Simulation summary

Formula & Space group & System & Functional & Remark & Result \\
\hline
AsHf & No. 160 & neutral Hf self-interstitial, 28-atom supercell & PBEsol & - & density of electronic states g(E) within roughly 0.4 eV on either side of the Fermi level 0.438 states/eV per atom \\
CdS$_{2}$Zn & No. 25 & neutral vacant Cd site (site 1 of 2), 24-site supercell, all Δμ = 0 relative to the elemental phases & PBEsol+D3(BJ) & doubtful: it includes the strain energy of another functional's geometry & formation energy E$_{f}$ 4.1 eV \\
O$_{8}$Si$_{3}$W & No. 71 & - & RPA@r2SCAN & - & ΔE$_{f}$ -2.5 eV atom⁻¹ \\
InSSbSe$_{2}$ & - & neutral vacant Se site (next to 3 Sb) in a sheet, 35-atom supercell & HSE06 & - & computed max. energy gap near E$_{F}$ 1.222 eV; computed occupied-unoccupied gap 1.222 eV \\
Ag$_{3}$Ca$_{4}$Rh & No. 166 & - & BEEF-vdW & - & density of electronic states g(E) within roughly 0.4 eV on either side of the Fermi level 0.504 states/eV per atom \\
BaCdOS & No. 186 & (11$\bar{2}$0)-oriented surface, film 8.3 angstroms in thickness & r²SCAN & - & VBM depth below vacuum 4.7 eV \\
Mg$_{6}$SrZn$_{4}$ & No. 187 & Ca substituting for Mg (12-fold site), on 1 of 18 sublattice sites & r2SCAN+SOC & - & density of electronic states g(E) within roughly 0.4 eV on either side of the Fermi level 0.377 states/eV per atom \\
CaIrB & C2/m & (100) surface, 10.4 Å film & r2SCAN+SOC & - & density of electronic states g(E) within roughly 0.2 eV on either side of the Fermi level 0.335 states/eV per atom \\
Sc3Ga5N8 & I-4m2 & - & HLE17 & - & m$_{h}$* (harmonic average over directions) 1.726 m_0; median of the energy distribution of optical transitions 6.336 eV \\
Au2Zn3Sn2 & P63/mmc & In substituting for Sn, 1 in 12 & r²SCAN & - & density of electronic states g(E) within roughly 0.4 eV on either side of the Fermi level 0.296 states/eV per atom \\
PdPt$_{6}$Sn & No. 123 & neutral vacant Pd site, 32-atom supercell & rev-vdW-DF2 & - & density of electronic states g(E) within roughly 0.4 eV on either side of the Fermi level 1.007 states/eV per atom \\
As$_{2}$BiSb$_{3}$Y$_{6}$ & No. 2 & Se substituting for Sb (site 2 of 2), on 1 of 12 sublattice sites & HSEsol & - & density of electronic states g(E) within roughly 0.4 eV on either side of the Fermi level 0.110 states/eV per atom \\